Computed values

Within r2SCAN, CuInSeS (I2$_1$2$_1$2$_1$) is found to have a hole mass (along c) of 0.86 m_e, a hole mass (along b) of 0.89 m_e and a hole mass (along a) of 0.95 m_e.
Within r2SCAN, Li$_3$Mg$_2$NbO$_6$ (Fddd) is found to have a hole mass (along c) of 1.3 m_e, a hole mass (along a) of 1.4 m_e and a hole mass (along b) of 9.8 m_e.
Gd$_2$GeWO$_8$ (I$\bar{4}$) was studied in r2SCAN, where its hole mass (in the ab plane) equals 3.8 m_e and its hole mass (along c) equals 12 m_e.
Ba$_5$Ir$_2$O$_9$ (P321) was studied in r2SCAN, where its hole mass (in the ab plane) equals 6.1 m_e and its hole mass (along c) equals 12 m_e.
Within r2SCAN+U, BaNiPdO$_4$ (Imma) is found to have a hole mass (along a) of 0.86 m_e, a hole mass (along c) of 2.1 m_e and a hole mass (along b) of 4.6 m_e.
Within r2SCAN, HoHS (P$\bar{6}$m2) is found to have a hole mass (in the ab plane) of 0.19 m_e and a hole mass (along c) of 1.1 m_e.
Within r2SCAN, Rb$_2$GdDyO$_4$ (P$\bar{3}$m1) is found to have a hole mass (in the ab plane) of 2.8 m_e.
Within r2SCAN+rVV10, U$_2$S$_3$I$_2$ (C2/m) is found to have a hole mass (along b) of 0.65 m_e, a hole mass (at 15° from [101]) of 5.3 m_e and a hole mass (at 4° from [10−1]) of 12 m_e.
Na3Mg2FeO6 (C2/m) was studied in r2SCAN+U, where its hole mass (along a) equals 2.3 m_e, its hole mass (along b) equals 2.3 m_e and its hole mass (normal to the ab plane) equals 9.9 m_e.
Within r2SCAN, BaY2Si2O7F2 (P-1) is found to have a hole mass (at 4° from a) of 5.7 m_e and a hole mass (at 9° from the normal to the ac plane) of 8.5 m_e.
BaInF5 (P212121) was studied in r2SCAN, where its hole mass (along a) equals 6.7 m_e and its hole mass (along b) equals 29 m_e.
Within r2SCAN+rVV10, Sr(OH)$_2$·H$_2$O (Pmc2$_1$) is found to have a hole mass (along c) of 2.6 m_e, a hole mass (along a) of 2.8 m_e and a hole mass (along b) of 42 m_e.
KAg$_2$RhF$_6$ (R$\bar{3}$) was studied in r2SCAN, where its hole mass (in the ab plane) equals 9.7 m_e and its hole mass (along c) equals 14 m_e.
Within r2SCAN, Ti$_3$Pt$_4$Bi$_4$ (I$\bar{4}$2m) is found to have a hole mass (in the ab plane) of 0.45 m_e and a hole mass (along c) of 31 m_e.
Within r2SCAN+rVV10, Cs$_2$Cu$_2$HfTe$_4$ (C222) is found to have a hole mass (along b) of 0.62 m_e, a hole mass (along c) of 1.9 m_e and a hole mass (along a) of 1.9 m_e.
C$_{12}$H$_{15}$NO$_4$ (P$\bar{1}$) was studied in r2SCAN+rVV10, where its hole mass (at 6° from a) equals 5.8 m_e and its hole mass (at 13° from b) equals 24 m_e.